Computed values

ordered Si2.5Ge0.5N4 [Pm]; LDA (remark: doubtful: it includes the strain energy of another functional's geometry); heat of formation: -1.31 eV/atom
defect stannite ZnGa2S4; PBEsol (remark: without LO-TO splitting); maximum zone-center phonon frequency (no LO-TO splitting): 361 cm⁻¹
AgInCuSn [Pm], uniaxial [001] strain of -1%; PBEsol; largest Ag–ligand distance in the first coordination shell: 3.318 angstrom; avg. transverse strain ε_T: 0.356 %
CrOCl, atomically thin sheet; r2SCAN; lowest zone-center optical phonon frequency (negative if imaginary): 92.95 cm⁻¹
InGaP2 [P3m1]; PBEsol; lowest zone-center optical phonon frequency (negative if imaginary): 59.45 cm⁻¹
WN [P63/mmc], uniaxial [1-100] strain of +0.75%; optB88-vdW; N(E) within ~0.2 eV of E_F: 0.331 states/eV per atom
Pb2Hf2P3Cl3 [P-6m2]; PET-MAD-S 1.6 (machine-learned potential); mean atomic volume: 23.2 A^3/atom
Mn2PI [R-3m]; PBE; heat of formation: -0.23 eV/atom
Mn2P [P-62m]; LAK; magnetization M: 1.74 μB per atom
WRuP2 [Pmn21], +1.5% shear deformation between [100] and [001]; PBEsol; N(E) within ~0.2 eV of E_F: 0.608 states/eV per atom; E_strained − E_unstrained: 1.130 meV/atom; shear stress component: 1.774 GPa
ordered Ge0.9Si0.1 [R3m]; r2SCAN+rVV10; hole effective mass (harmonic mean over directions): 0.072 m0
Ag2TaNbO6 [R3], +2.4% biaxial strain in (11-20), no Poisson relaxation; PBEsol; E_strained − E_unstrained: 14.44 meV/atom; mean in-plane stress σ_∥ (positive = tensile): 7.401 GPa
GeTi3O8 [P-4m2], keeping the HfTi3O8 lattice; GLLB-SC; computed direct gap E_g,dir: 4.256 eV
t-ZrO2, +2.4% biaxial strain in (001), no Poisson relaxation; CHGNet 0.3.0 (machine-learned potential); lowest zone-center optical phonon frequency (negative if imaginary): -76.59 cm⁻¹
WSeTe, atomically thin sheet, biaxial in-plane strain ε = +3%; Stillinger-Weber (force field); E_strained − E_unstrained: 22.59 meV/atom; average in-plane stress σ_2D (+ tensile, − compressive): 3.368 N/m
MoReS2Se2 [P3m1]; vdW-DF-C09 (remark: doubtful: it includes the strain energy of another functional's geometry); heat of formation: -0.61 eV/atom